{"compound": "α-Al2O3", "system": "Y substituting for Al paired with Mg substituting for Al (Y(Al)–Mg(Al)), charge 0, spin 1/2, about C1 symmetry, nucleus: O with 3 Al at 1.87 to 1.97 Å and 1 Mg at 2.30 Å, with the most spin", "method": "DFT-HSE06", "net p spin on the atom (in its PAW sphere) [electrons]": 0.512}